Calculated properties

formula; space group; theory; remark; energy of mixing from InSiTe3 and InSiS3 in the P-31m structure [meV/atom]
In2Si2Te3S3; Cm, no. 8; DFT (LDA); doubtful: it includes the strain energy of another functional's geometry; 16.58
InSiTe2S; C2, no. 5; DFT-r2SCAN; doubtful: it includes the strain energy of another functional's geometry; 13.44